First-principles data

HSE06 with spin-orbit coupling where it matters, at 300 K predicts that AlSb3O6 (space group Cmc2_1, orthorhombic) has a m*_DOS,e (HSE06) of 2.47 m_e.

r2SCAN meta-GGA gives the (11-1) surface plane of beryllium diphosphide (space group C2/c, monoclinic) an ionisation energy of 5.16 eV.